First-principles data

We ran r²SCAN on a dilute Sn impurity in orthorhombic CuSi (Immm) and found that its E_sol(Sn_Si) is 0.80 eV, its Si-site substitutional solution enthalpy of Sn at solute saturation is 0.80 eV and its Sn_Si defect relaxation volume ΔV_rel is 11.1 Å^3.